First-principles data

| Compound | Space group | System | Theory | Remark | Result |
|---|---|---|---|---|---|
| PdHg(0 0 1) surface | P2₁3 | 10.4 Å thick layer | r²SCAN | - | N(E) within ~0.2 eV of EF 0.287 states/eV per atom |
| GdAg₂(1 1 0) surface | I4/mmm | 13.0 Å thick layer | HSE | - | N(E) within ~0.2 eV of EF 0.412 states/eV per atom; spin polarisation near the Fermi level 3.91 %; highest spin moment of any atom 7.287 μB |
| CaAg₄ZnGa₂ | R3̄m | - | GGA-PBEsol | - | N(E) within ~0.2 eV of EF 0.333 states/eV per atom; Hill-averaged shear modulus GH 20.30 GPa; E_Hill 55.42 GPa; C11 135.9 GPa; C12 73.05 GPa; C13 44.63 GPa |
| V₂PtNi₈(1 0 0) surface | C2/m | 12.4 Å thick layer | r²SCAN | - | N(E) within ~0.2 eV of EF 1.114 states/eV per atom |
| ZrTa₅C₆(0 1 0) surface | Cmmm | 13.4 Å thick layer | GGA-PBEsol | - | N(E) within ~0.2 eV of EF 0.305 states/eV per atom |
| Mg₃Rh₂Zn₄(1 0 0) surface | C2/m | 16.6 Å thick layer | BLYP | - | N(E) within ~0.2 eV of EF 0.347 states/eV per atom |
| Ba₂LaAg₆ | - | film, in (101̄0) orientation,, film thickness ca. 7 Å, Miller–Bravais indices {11-20} in the hexagonal parent, Au substitution at the outermost Ag positions | HSE | doubtful | N(E) within ~0.2 eV of EF 0.566 states/eV per atom |
| Hf₃IrAu₂Al₃(101̄0) surface | P6̄2m | 17.3 Å thick layer | LDA | - | N(E) within ~0.2 eV of EF 0.545 states/eV per atom |
| CrRu₂(101̄0) surface | P6₃/mmc | 10.7 Å thick layer | GGA-PBEsol | - | N(E) within ~0.2 eV of EF 0.959 states/eV per atom; spin polarisation near the Fermi level 21.49 %; highest spin moment of any atom 2.056 μB |
| La₃Zn₂Al(1 1 0) surface | P4/mmm | 5.2 Å thick layer | HSE | doubtful | N(E) within ~0.2 eV of EF 0.597 states/eV per atom |
| CaBi(1 1 0) surface | P4/mmm | 7.9 Å thick layer | HSE | doubtful | N(E) within ~0.2 eV of EF 0.689 states/eV per atom |
| HfAu₅(1 0 0) surface | C2/m | 4.4 Å thick layer | r²SCAN | - | N(E) within ~0.2 eV of EF 0.421 states/eV per atom |